Simulation summary

BEEF-vdW predicts that LaYPt2 [Amm2] has a calculated bandgap energy of 0.00 eV. optB88-vdW predicts that GaB3As3Sb [No. 156] has a bulk elastic modulus of 91 GPa. r2SCAN+D3(BJ) gives CaC2N2Se2 [No. 15] (+3.6% [010] uniaxial strain) a strain-induced change in total energy of 2.791 meV/atom and a uniaxial stress (+ tensile, − compressive) of 1.336 GPa. PET-OMAD-S (machine-learned potential) gives TaAu3Se4 [No. 215] an enthalpy of formation of -0.28 eV/atom.